First-principles data

With DFT (r2SCAN), we obtain for Ca3TiNb3N8 in R-3m, #166 an electrons per atom (filled shells, Ti 3d) of 2.2, a band centre from the Fermi level (filled shells, Ti 3d) of -4.01 eV, an electrons per atom (filled shells, Nb 4d) of 2.9, a band centre from the Fermi level (filled shells, Nb 4d) of -4.69 eV, an electrons per atom (filled shells, N 2p) of 4.3 and a band centre from the Fermi level (filled shells, N 2p) of -3.82 eV. With r2SCAN+U, we obtain for MnCmO4 in I41/amd, #141 a field gradient Vzz (Mn) of -3.78 ×10²¹ V/m², a field gradient's asymmetry (Mn) of 0.00, a quadrupole coupling size (Mn) of 30.1 MHz, a highest NQR line (Mn) of 9.04 MHz, a field gradient Vzz (O) of 8.04 ×10²¹ V/m² and a field gradient's asymmetry (O) of 0.14. With DFT (r2SCAN), we obtain for NbSbO4 in P-1, #2 a hole mass (at 20° from the normal to the ab plane) of 0.99 m_e, a hole mass (at 25° from the normal to the bc plane) of 2.2 m_e and a hole mass (at 14° from b) of 4.5 m_e. With r2SCAN+U, we obtain for Ni2CoSbO6 in P1, #1 a mean electron effective mass of 14.00 electron masses. With r2SCAN+rVV10, we obtain for Li2Ca3Cl8 in Cmce, #64 a nearest neighbours (Li–Cl) of 2.35 Å and a nearest neighbours (Ca–Cl) of 2.67 Å. Calculations on AgMgGaF6 in P-31c, #163 with DFT (r2SCAN) yield a shear modulus of 18.9 GPa, a Young's modulus of 51.1 GPa, a Poisson ratio of 0.35, a density of 4.35 g/cm³, a hydrostatic bulk modulus of 49.7 GPa and a universal anisotropy index of 1.4. When Na2MoO4 (Fd-3m) is measured, the optical gap is 4.57 eV (absorption edge from [F(R)hv]^2 plot, UV-Vis diffuse reflectance). With hybrid DFT (HSE06), we obtain for γ-Na2MoO4 a theoretical band gap of 5.66 eV. With DFT (r2SCAN), we obtain for LaYInAl in P4mm, #99 a permittivity at 633 nm (ε1) of -4.9 and a permittivity at 633 nm (ε2) of 27. With DFT (r2SCAN), we obtain for LaMg8Ag4 in I4/mmm, #139 a nearest neighbours (Ag–Ag) of 2.81 Å, a nearest neighbours (Mg–Ag) of 2.86 Å and a nearest neighbours (La–Mg) of 3.42 Å. With r2SCAN+rVV10, we obtain for Ca2FeCoB2 in P-4m2, #115 (remark: metallic, and in good metals electrons carry most of the heat) a bulk over shear modulus of 1.53, a longitudinal sound speed of 5.46 km/s, a transverse sound speed of 3.22 km/s, a mean sound speed of 3.57 km/s, a Debye temperature of 410 K and a minimum lattice thermal conductivity of 0.99 W/(m K). Calculations on Sc8Ni2Ir in C2/m, #12 with DFT (r2SCAN) yield a shear modulus of 34.4 GPa, a Young's modulus of 91.1 GPa, a Poisson ratio of 0.32, a density of 5.13 g/cm³, a hydrostatic bulk modulus of 86.5 GPa and a universal anisotropy index of 0.18. Calculations on Hf5Fe4Pt in P4/mmm, #123 with r2SCAN + spin-orbit coupling yield a magnetic anisotropy constant of 1.75 MJ/m³ and a magnetic anisotropy energy of 0.44 meV per magnetic atom.